Compound  Symmetry  Theory  Width of the energy range where the principal components of Re ε differ in sign [eV]  Interband ε2 averaged over 800–2500 nm
Ti4Zn3  P6/mmm  DFT-r2SCAN  0.00  34
CaPt2InSn  P2_1/m  DFT-r2SCAN  0.00  42
Ti2Zn2Ga  Cmmm  DFT-r2SCAN  0.00  42
HfNi7P2  I4/mmm  DFT-r2SCAN  0.00  26
Zr4RhSi  P4/mcc  DFT-r2SCAN  0.00  48
Zr2Ni9Sb  P4/mmm  DFT-r2SCAN  0.00  41
HfNi2Zn3  P6/mmm  DFT-r2SCAN  0.00  33
Pd6GaSb2  P-62m  DFT-r2SCAN  0.00  34
Ca2LaZn2  P4/mbm  DFT-r2SCAN  0.00  31
Ca3Pd3Au  Cmcm  DFT-r2SCAN  0.00  30
HfNb3C2As2  P3m1  DFT-r2SCAN  0.00  32
ScPdZn  Cmcm  DFT-r2SCAN  0.00  30
CaLaPd4Sn2  P-6m2  DFT-r2SCAN  0.00  12
Gd5Ga3  P4/ncc  DFT-r2SCAN  0.00  38
InSn4Te5  Immm  r²SCAN+rVV10  0.00  37
LaNi2Al  Pmma  DFT-r2SCAN  0.00  46
Ca6Au5Zn  Immm  DFT-r2SCAN  0.00  7.4
Ba2Mg3Ag2  C2/m  DFT-r2SCAN  0.00  40
Sr3Pt4Zn7  C2/m  DFT-r2SCAN  0.00  44
Ag2AsSe2S  Cmc2_1  r²SCAN+rVV10  0.38  6.3
Ag3GeS4  I-42m  DFT-r2SCAN  0.00  6.2
CaMg2Pt2  P4/mbm  DFT-r2SCAN  0.00  26
Ti3MoZn  Cmcm  DFT-r2SCAN  0.00  54
La2RhGa3  Cm  DFT-r2SCAN  0.00  46
DyNiGa2  Cmcm  DFT-r2SCAN  0.00  27
Ba3Au4Zn2Al2  P-3m1  DFT-r2SCAN  0.00  31
Mg2CoAuN  P4/mmm  DFT-r2SCAN  0.25  25
Sr2Cu3AuGe4  P-4m2  DFT-r2SCAN  0.00  30
Sc12Cu5In  Immm  DFT-r2SCAN  0.00  42
Ba2CuZn6Al  R-3m  DFT-r2SCAN  0.00  44
Ba3Au4Zn7  C2/m  DFT-r2SCAN  0.00  42
LaPdPtGa  P-3m1  DFT-r2SCAN  0.00  33